Calculated properties

* dissociation step *Ir(CH2CH)(C2H4) → *Ir(C2H4) + *CH2CH on the (100) facet of Ir: harmonic transition-state theory on rev-vdW-DF2 (remark: this method missed its lab check on barriers) log10 of the forward rate constant in s⁻¹ (200 °C) 10.2, log10 of the forward rate constant in s⁻¹ (300 °C) 10.6, log10 of the forward rate constant in s⁻¹ (400 °C) 10.9, log10 of the backward rate constant in s⁻¹ (300 °C, per site at unit coverages) 8.1
* reaction Rh(Me-amd)(CO)2* → Rh(CO)2* + Me-amd* on Rh(111) precovered with 15.9 Zn per nm², 1.57 nm² cell, Me-amd: N,N'-dimethylacetamidinate: harmonic transition-state theory on rev-vdW-DF2 (remark: this method missed its lab check on clean surfaces' barriers; the saddle is mainly another motion than the bond's breaking; may be too fast, as any rise to the separated fragments isn't counted) log10 of the forward rate constant in s⁻¹ (200 °C) 10.5, log10 of the forward rate constant in s⁻¹ (300 °C) 10.9, log10 of the forward rate constant in s⁻¹ (400 °C) 11.1, log10 of the reaction probability per collision from the gas (300 °C) 0.0
* surface reaction HCl(ads) + O(ads) → OH(ads) + Cl(ads) on Ru(0001) bearing 9.8 preadsorbed O per nm², 1.02 nm² cell: harmonic transition-state theory on r2SCAN+rVV10//rev-vdW-DF2 (remark: the same calculation in rev-vdW-DF2 missed its lab check on clean surfaces' barriers) log10 of the forward rate constant in s⁻¹ (200 °C, per site at unit coverages) 12.2, log10 of the forward rate constant in s⁻¹ (300 °C, per site at unit coverages) 12.3, log10 of the forward rate constant in s⁻¹ (400 °C, per site at unit coverages) 12.4, log10 of the backward rate constant in s⁻¹ (300 °C, per site at unit coverages) 5.4
* *MoO2Cl2 → *MoO2Cl + *Cl on Mo(321) predosed with aluminum to 5.4 atoms nm⁻², 1.11 nm² cell: harmonic transition-state theory on rev-vdW-DF2 (remark: this method missed its lab check on clean surfaces' barriers; it may split as it lands; may be too fast, as any rise to the separated fragments isn't counted) log10 of the forward rate constant in s⁻¹ (200 °C) 7.4, log10 of the forward rate constant in s⁻¹ (300 °C) 8.4, log10 of the forward rate constant in s⁻¹ (400 °C) 9.1